Relaxed structures from a DFT study of CH3 adsorbed on Al-terminated RuAl(100) precovered with 2.5 Me-amd per nm²

They can include metastable forms and reference structures, such as a clean host or a free molecule. Learned potentials proposed many of the starting structures, and made any amorphous part.

A slab (Al72C17H39N8Ru54), relaxed in rev-vdW-DF2 with the first 72 atoms held:
190
Lattice="12.6974 0 0 0 12.6974 0 0 0 27.5" pbc="T T F"
Al 0 0 6
Al 4.233 0 6
Al 8.465 0 6
Al 2.116 2.116 6
Al 6.349 2.116 6
Al 10.581 2.116 6
Al 0 4.233 6
Al 4.233 4.233 6
Al 8.465 4.233 6
Al 2.116 6.349 6
Al 6.349 6.349 6
Al 10.581 6.349 6
Al 0 8.465 6
Al 4.233 8.465 6
Al 8.465 8.465 6
Al 2.116 10.581 6
Al 6.349 10.581 6
Al 10.581 10.581 6
Ru 2.116 0 7.496
Ru 6.349 0 7.496
Ru 10.581 0 7.496
Ru 0 2.116 7.496
Ru 4.233 2.116 7.496
Ru 8.465 2.116 7.496
Ru 2.116 4.233 7.496
Ru 6.349 4.233 7.496
Ru 10.581 4.233 7.496
Ru 0 6.349 7.496
Ru 4.233 6.349 7.496
Ru 8.465 6.349 7.496
Ru 2.116 8.465 7.496
Ru 6.349 8.465 7.496
Ru 10.581 8.465 7.496
Ru 0 10.581 7.496
Ru 4.233 10.581 7.496
Ru 8.465 10.581 7.496
Al 0 0 8.993
Al 4.233 0 8.993
Al 8.465 0 8.993
Al 2.116 2.116 8.993
Al 6.349 2.116 8.993
Al 10.581 2.116 8.993
Al 0 4.233 8.993
Al 4.233 4.233 8.993
Al 8.465 4.233 8.993
Al 2.116 6.349 8.993
Al 6.349 6.349 8.993
Al 10.581 6.349 8.993
Al 0 8.465 8.993
Al 4.233 8.465 8.993
Al 8.465 8.465 8.993
Al 2.116 10.581 8.993
Al 6.349 10.581 8.993
Al 10.581 10.581 8.993
Ru 2.116 0 10.489
Ru 6.349 0 10.489
Ru 10.581 0 10.489
Ru 0 2.116 10.489
Ru 4.233 2.116 10.489
Ru 8.465 2.116 10.489
Ru 2.116 4.233 10.489
Ru 6.349 4.233 10.489
Ru 10.581 4.233 10.489
Ru 0 6.349 10.489
Ru 4.233 6.349 10.489
Ru 8.465 6.349 10.489
Ru 2.116 8.465 10.489
Ru 6.349 8.465 10.489
Ru 10.581 8.465 10.489
Ru 0 10.581 10.489
Ru 4.233 10.581 10.489
Ru 8.465 10.581 10.489
Al 8.473 0.003 11.95
Al 2.114 6.349 11.941
Al 4.222 0.014 11.978
Al 2.108 2.106 11.963
Al 6.343 2.12 11.972
Al 10.577 2.133 11.991
Al 4.244 4.226 11.963
Al 8.466 4.24 11.964
Al 12.694 4.213 11.964
Al 6.364 6.337 11.981
Al 10.564 6.355 11.99
Al 4.233 8.476 11.955
Al 8.468 8.453 11.957
Al 12.686 8.463 11.959
Al 2.115 10.591 11.952
Al 6.352 10.57 11.956
Al 10.589 10.591 11.97
Al 0.013 12.689 11.985
Ru 6.338 0.011 13.491
Ru 10.605 0.024 13.517
Ru 4.247 2.132 13.544
Ru 8.454 2.112 13.512
Ru 2.147 4.236 13.491
Ru 6.327 4.212 13.535
Ru 10.587 4.244 13.547
Ru 4.243 6.341 13.489
Ru 12.681 6.356 13.493
Ru 6.343 8.434 13.534
Ru 2.086 8.461 13.495
Ru 10.602 8.489 13.536
Ru 4.24 10.609 13.528
Ru 8.501 10.582 13.499
Ru 12.677 10.556 13.515
Ru 2.124 -0.001 13.552
Ru 12.658 2.078 13.561
Ru 8.463 6.349 13.57
Al 8.469 0.001 14.723
Al 2.108 2.125 14.725
Al 0.024 4.231 14.736
Al 8.45 4.219 14.729
Al 2.114 6.347 14.722
Al 4.205 8.463 14.731
Al 8.483 8.475 14.731
Al 2.096 10.573 14.715
Al 6.378 10.583 14.729
Al 4.267 0.048 14.94
Al 6.327 2.083 14.944
Al 4.259 4.262 14.93
Al 6.311 6.292 14.939
Al 10.614 6.396 14.946
Al 12.668 8.436 14.93
Al 10.62 10.64 14.939
Al 12.686 12.628 14.943
Al 10.546 2.121 15.048
N 4.604 0.068 16.891
N 6.149 1.839 16.901
N 4.316 4.573 16.878
N 5.963 6.247 16.892
N 10.883 6.558 16.903
N 12.611 8.149 16.877
N 10.758 10.883 16.896
N 12.547 12.402 16.896
H 1.672 0.704 17.071
C 10.408 2.157 17.071
H 3.261 2.789 17.113
H 7.141 3.666 17.105
H 9.137 5.439 17.135
H 7.6 7.517 17.134
H 9.501 9.229 17.087
H 1.096 9.854 17.088
H 3.152 11.277 17.075
H 9.704 2.938 17.395
C 5.483 0.861 17.53
H 10.033 1.198 17.472
C 4.998 5.542 17.506
C 11.852 7.25 17.522
C 11.587 11.72 17.54
H 11.373 2.378 17.562
C 0.804 0.461 17.704
C 6.887 2.795 17.73
C 3.438 3.719 17.677
C 10.003 5.745 17.743
C 6.699 7.223 17.694
C 0.846 8.949 17.666
C 9.845 10.076 17.702
C 3.978 11.698 17.667
H 2.45 4.179 17.874
H 6.122 8.15 17.883
H 1.797 8.42 17.877
H 4.672 10.861 17.879
H 8.946 10.636 18.025
H 0.388 1.413 18.082
H 7.828 2.38 18.126
H 10.485 4.823 18.11
H 6.282 3.172 18.572
H 3.89 3.428 18.641
H 9.612 6.309 18.607
H 0.414 9.29 18.621
H 10.331 9.646 18.594
H 3.556 12.053 18.622
H 1.181 12.577 18.563
H 7.033 6.812 18.662
C 4.649 5.879 18.941
C 5.743 0.609 19.001
C 12.12 6.984 18.99
C 11.427 11.909 19.035
H 4.741 6.958 19.117
H 3.622 5.583 19.181
H 0.481 7.138 19.23
H 5.827 12.228 19.194
H 11.743 0.215 19.337
H 6.666 1.086 19.341
H 11.858 5.954 19.256
H 10.381 11.783 19.336
H 4.915 0.985 19.627
H 11.531 7.652 19.642
H 12.028 11.179 19.605
H 5.32 5.374 19.657

A slab (Al72C17H39N8Ru54), relaxed in rev-vdW-DF2 with the first 72 atoms held:
190
Lattice="12.6974 0 0 0 12.6974 0 0 0 27.5" pbc="T T F"
Al 0 0 6
Al 4.233 0 6
Al 8.465 0 6
Al 2.116 2.116 6
Al 6.349 2.116 6
Al 10.581 2.116 6
Al 0 4.233 6
Al 4.233 4.233 6
Al 8.465 4.233 6
Al 2.116 6.349 6
Al 6.349 6.349 6
Al 10.581 6.349 6
Al 0 8.465 6
Al 4.233 8.465 6
Al 8.465 8.465 6
Al 2.116 10.581 6
Al 6.349 10.581 6
Al 10.581 10.581 6
Ru 2.116 0 7.496
Ru 6.349 0 7.496
Ru 10.581 0 7.496
Ru 0 2.116 7.496
Ru 4.233 2.116 7.496
Ru 8.465 2.116 7.496
Ru 2.116 4.233 7.496
Ru 6.349 4.233 7.496
Ru 10.581 4.233 7.496
Ru 0 6.349 7.496
Ru 4.233 6.349 7.496
Ru 8.465 6.349 7.496
Ru 2.116 8.465 7.496
Ru 6.349 8.465 7.496
Ru 10.581 8.465 7.496
Ru 0 10.581 7.496
Ru 4.233 10.581 7.496
Ru 8.465 10.581 7.496
Al 0 0 8.993
Al 4.233 0 8.993
Al 8.465 0 8.993
Al 2.116 2.116 8.993
Al 6.349 2.116 8.993
Al 10.581 2.116 8.993
Al 0 4.233 8.993
Al 4.233 4.233 8.993
Al 8.465 4.233 8.993
Al 2.116 6.349 8.993
Al 6.349 6.349 8.993
Al 10.581 6.349 8.993
Al 0 8.465 8.993
Al 4.233 8.465 8.993
Al 8.465 8.465 8.993
Al 2.116 10.581 8.993
Al 6.349 10.581 8.993
Al 10.581 10.581 8.993
Ru 2.116 0 10.489
Ru 6.349 0 10.489
Ru 10.581 0 10.489
Ru 0 2.116 10.489
Ru 4.233 2.116 10.489
Ru 8.465 2.116 10.489
Ru 2.116 4.233 10.489
Ru 6.349 4.233 10.489
Ru 10.581 4.233 10.489
Ru 0 6.349 10.489
Ru 4.233 6.349 10.489
Ru 8.465 6.349 10.489
Ru 2.116 8.465 10.489
Ru 6.349 8.465 10.489
Ru 10.581 8.465 10.489
Ru 0 10.581 10.489
Ru 4.233 10.581 10.489
Ru 8.465 10.581 10.489
Al 8.473 0.003 11.95
Al 2.114 6.349 11.941
Al 4.222 0.013 11.978
Al 2.108 2.106 11.963
Al 6.343 2.12 11.972
Al 10.577 2.133 11.991
Al 4.244 4.226 11.963
Al 8.466 4.24 11.964
Al 12.694 4.214 11.964
Al 6.364 6.337 11.981
Al 10.564 6.355 11.99
Al 4.232 8.476 11.955
Al 8.468 8.453 11.957
Al 12.686 8.463 11.96
Al 2.115 10.591 11.952
Al 6.352 10.57 11.956
Al 10.589 10.592 11.97
Al 0.013 12.689 11.985
Ru 6.338 0.011 13.491
Ru 10.605 0.025 13.517
Ru 4.247 2.132 13.544
Ru 8.455 2.112 13.513
Ru 2.147 4.236 13.491
Ru 6.327 4.213 13.535
Ru 10.587 4.244 13.547
Ru 4.242 6.34 13.49
Ru 12.681 6.356 13.493
Ru 6.343 8.434 13.534
Ru 2.086 8.46 13.496
Ru 10.602 8.49 13.536
Ru 4.24 10.609 13.528
Ru 8.501 10.582 13.499
Ru 12.677 10.556 13.516
Ru 2.125 -0.001 13.552
Ru 12.659 2.078 13.561
Ru 8.463 6.35 13.57
Al 8.469 0.001 14.723
Al 2.108 2.125 14.725
Al 0.024 4.231 14.737
Al 8.45 4.219 14.729
Al 2.114 6.346 14.723
Al 4.205 8.463 14.731
Al 8.484 8.475 14.731
Al 2.096 10.573 14.715
Al 6.378 10.583 14.728
Al 4.268 0.048 14.941
Al 6.327 2.083 14.944
Al 4.26 4.262 14.93
Al 6.311 6.292 14.94
Al 10.613 6.396 14.945
Al 12.668 8.435 14.931
Al 10.62 10.64 14.939
Al 12.687 12.628 14.943
Al 10.547 2.121 15.049
N 4.61 0.066 16.891
N 6.154 1.838 16.9
N 4.319 4.567 16.879
N 5.958 6.248 16.893
N 10.874 6.564 16.902
N 12.607 8.149 16.878
N 10.757 10.887 16.896
N 12.551 12.4 16.896
H 1.68 0.693 17.068
C 10.417 2.161 17.073
H 3.273 2.777 17.109
H 7.144 3.665 17.104
H 9.118 5.459 17.13
H 7.579 7.54 17.132
H 9.487 9.243 17.089
H 1.103 9.846 17.089
H 3.162 11.271 17.077
H 9.721 2.947 17.398
C 5.491 0.857 17.529
H 10.038 1.205 17.478
C 4.999 5.536 17.508
C 11.842 7.255 17.523
C 11.59 11.72 17.54
H 11.386 2.376 17.557
C 0.813 0.453 17.703
C 6.894 2.792 17.728
C 3.448 3.705 17.677
C 9.983 5.761 17.742
C 6.684 7.233 17.694
C 0.845 8.945 17.669
C 9.838 10.087 17.704
C 3.988 11.693 17.668
H 2.459 4.16 17.879
H 6.095 8.152 17.884
H 1.791 8.41 17.885
H 4.685 10.857 17.876
H 8.944 10.655 18.027
H 0.403 1.406 18.084
H 7.838 2.378 18.119
H 10.456 4.838 18.117
H 6.293 3.166 18.574
H 3.905 3.412 18.638
H 9.591 6.334 18.601
H 0.412 9.291 18.621
H 10.32 9.654 18.596
H 3.567 12.046 18.624
H 1.19 12.565 18.559
H 7.025 6.826 18.661
C 4.653 5.868 18.945
C 5.757 0.602 18.998
C 12.101 6.995 18.994
C 11.431 11.908 19.035
H 4.724 6.95 19.118
H 3.634 5.553 19.194
H 0.463 7.139 19.237
H 5.842 12.221 19.188
H 11.767 0.206 19.343
H 6.683 1.077 19.334
H 11.828 5.969 19.265
H 10.381 11.803 19.333
H 4.934 0.977 19.629
H 11.518 7.673 19.64
H 12.014 11.162 19.604
H 5.341 5.379 19.656

A slab (Al72C17H39N8Ru54), relaxed in rev-vdW-DF2 with the first 72 atoms held:
190
Lattice="12.6974 0 0 0 12.6974 0 0 0 27.5" pbc="T T F"
Al 0 0 6
Al 4.233 0 6
Al 8.465 0 6
Al 2.116 2.116 6
Al 6.349 2.116 6
Al 10.581 2.116 6
Al 0 4.233 6
Al 4.233 4.233 6
Al 8.465 4.233 6
Al 2.116 6.349 6
Al 6.349 6.349 6
Al 10.581 6.349 6
Al 0 8.465 6
Al 4.233 8.465 6
Al 8.465 8.465 6
Al 2.116 10.581 6
Al 6.349 10.581 6
Al 10.581 10.581 6
Ru 2.116 0 7.496
Ru 6.349 0 7.496
Ru 10.581 0 7.496
Ru 0 2.116 7.496
Ru 4.233 2.116 7.496
Ru 8.465 2.116 7.496
Ru 2.116 4.233 7.496
Ru 6.349 4.233 7.496
Ru 10.581 4.233 7.496
Ru 0 6.349 7.496
Ru 4.233 6.349 7.496
Ru 8.465 6.349 7.496
Ru 2.116 8.465 7.496
Ru 6.349 8.465 7.496
Ru 10.581 8.465 7.496
Ru 0 10.581 7.496
Ru 4.233 10.581 7.496
Ru 8.465 10.581 7.496
Al 0 0 8.993
Al 4.233 0 8.993
Al 8.465 0 8.993
Al 2.116 2.116 8.993
Al 6.349 2.116 8.993
Al 10.581 2.116 8.993
Al 0 4.233 8.993
Al 4.233 4.233 8.993
Al 8.465 4.233 8.993
Al 2.116 6.349 8.993
Al 6.349 6.349 8.993
Al 10.581 6.349 8.993
Al 0 8.465 8.993
Al 4.233 8.465 8.993
Al 8.465 8.465 8.993
Al 2.116 10.581 8.993
Al 6.349 10.581 8.993
Al 10.581 10.581 8.993
Ru 2.116 0 10.489
Ru 6.349 0 10.489
Ru 10.581 0 10.489
Ru 0 2.116 10.489
Ru 4.233 2.116 10.489
Ru 8.465 2.116 10.489
Ru 2.116 4.233 10.489
Ru 6.349 4.233 10.489
Ru 10.581 4.233 10.489
Ru 0 6.349 10.489
Ru 4.233 6.349 10.489
Ru 8.465 6.349 10.489
Ru 2.116 8.465 10.489
Ru 6.349 8.465 10.489
Ru 10.581 8.465 10.489
Ru 0 10.581 10.489
Ru 4.233 10.581 10.489
Ru 8.465 10.581 10.489
Al 8.467 0 11.941
Al 2.108 6.346 11.95
Al 4.217 0.012 11.981
Al 2.115 2.109 11.964
Al 6.337 2.123 11.963
Al 10.584 2.135 11.964
Al 0.004 4.215 11.991
Al 4.238 4.229 11.972
Al 8.473 4.243 11.963
Al 6.359 6.335 11.978
Al 10.568 6.357 11.985
Al 4.229 8.476 11.956
Al 8.466 8.455 11.952
Al 12.69 8.454 11.97
Al 2.113 10.593 11.957
Al 6.349 10.57 11.955
Al 10.592 10.583 11.959
Al 0.017 12.691 11.99
Ru 6.339 0.008 13.489
Ru 4.254 2.136 13.535
Ru 8.434 2.113 13.491
Ru 12.692 2.105 13.547
Ru 2.127 4.237 13.513
Ru 6.334 4.217 13.544
Ru 4.243 6.338 13.491
Ru 12.673 6.324 13.517
Ru 6.341 8.437 13.528
Ru 2.08 8.464 13.499
Ru 10.602 8.491 13.516
Ru 4.238 10.613 13.534
Ru 8.495 10.586 13.496
Ru 12.677 10.556 13.536
Ru 10.598 12.69 13.493
Ru 2.119 -0.001 13.57
Ru 10.62 4.271 13.561
Ru 8.456 6.349 13.552
Al 8.467 0.002 14.723
Al 2.131 2.13 14.729
Al 10.557 2.118 14.737
Al 8.473 4.223 14.725
Al 2.112 6.348 14.723
Al 4.203 8.463 14.728
Al 8.485 8.473 14.715
Al 2.098 10.571 14.731
Al 6.376 10.583 14.731
Al 4.271 0.056 14.94
Al 6.322 2.087 14.93
Al 4.254 4.266 14.944
Al 6.313 6.301 14.94
Al 10.591 6.418 14.943
Al 12.658 8.405 14.94
Al 10.61 10.611 14.931
Al 12.666 12.65 14.945
Al 0.034 4.228 15.049
N 4.623 0.1 16.893
N 6.262 1.781 16.879
N 4.428 4.511 16.9
N 5.971 6.283 16.891
N 10.726 6.646 16.895
N 12.521 8.159 16.897
N 10.671 10.898 16.878
N 12.404 12.483 16.902
H 1.462 0.891 17.13
H 3.437 2.684 17.104
H 7.31 3.57 17.109
C 0.165 4.189 17.072
H 8.901 5.653 17.067
H 7.42 7.776 17.077
H 9.479 9.2 17.09
H 1.097 9.8 17.087
H 3.001 11.508 17.132
H 0.862 3.404 17.399
C 5.583 0.812 17.508
H 0.543 5.146 17.476
C 5.09 5.492 17.529
C 11.687 7.326 17.541
C 11.435 11.793 17.523
H 11.894 3.974 17.558
C 0.597 0.589 17.741
C 7.135 2.642 17.677
C 3.688 3.556 17.728
C 9.768 5.894 17.702
C 6.593 7.353 17.667
C 0.74 8.96 17.705
C 9.735 10.103 17.668
C 3.897 11.813 17.694
H 8.123 2.187 17.878
H 5.896 8.189 17.876
H 8.788 10.637 17.882
H 4.484 10.894 17.884
H 1.632 8.392 18.035
H 0.124 1.513 18.115
H 2.744 3.97 18.119
H 10.179 4.941 18.083
H 0.988 0.018 18.601
H 6.679 2.935 18.638
H 4.29 3.183 18.574
H 9.391 6.478 18.559
H 7.014 7.001 18.623
H 0.254 9.399 18.592
H 10.167 9.759 18.622
H 3.556 12.221 18.66
C 5.929 0.479 18.945
C 4.825 5.747 18.998
C 11.841 7.138 19.036
C 11.174 12.055 18.993
H 5.856 12.095 19.117
H 6.948 0.793 19.193
H 4.738 6.825 19.188
H 10.114 11.913 19.234
H 11.45 0.383 19.264
H 3.901 5.27 19.335
H 11.529 6.132 19.336
H 0.187 7.269 19.344
H 5.65 5.374 19.629
H 11.232 7.864 19.602
H 11.755 11.376 19.641
H 5.243 0.969 19.655
